vdW-DF-C09 gives Ag2Au2La (Immm) (remark: doubtful: the cell and its end members may not have kept one structure) a LaAu4–LaAg4 mixing energy (I4/mmm endmembers as reference) of -35.14 meV/atom.